According to optB88-vdW//rev-vdW-DF2, Ru(EtCp)2 adsorbed on Ru(0001) (remark: the same calculation in rev-vdW-DF2 missed its lab check on binding energies) has a harmonic free energy of adsorption at 10 Pa (200 °C) of -0.15 eV, a harmonic free energy of adsorption at 10 Pa (300 °C) of 0.13 eV and a harmonic free energy of adsorption at 10 Pa (400 °C) of 0.41 eV.